fluorinated monoclinic HfO2(-111), with 18.3 F per nm², reaction Hf(acac)4* → Hf vacancy + Hf(acac)4(g) at a top Hf atom (originally bonded to 6 F; already out on the surface, 6.3 Å from its lattice site), in a rebuilt form of the surface, 1.31 nm² cell by RPBE//r²SCAN+rVV10 (remark: not checked against measurements; a state may be metastable; crowded by its periodic images; the surface has many rebuilt forms, and lower ones may exist; the surface is metastable, as it has a lower form) -> desorption energy of the etching product -1.13 eV
GaF3(01-12) (6-fold coordinated site), reaction Ga(TMEDA)* + 3 F* → Ga vacancy + GaF3(TMEDA)(g) (TMEDA = tetramethylethylenediamine) at a top Ga atom (originally bonded to 6 F), surface area of 2.01 nm² per cell by ωB97M-V//r²SCAN+rVV10 (remark: not checked against measurements) -> desorption energy of the etching product 5.44 eV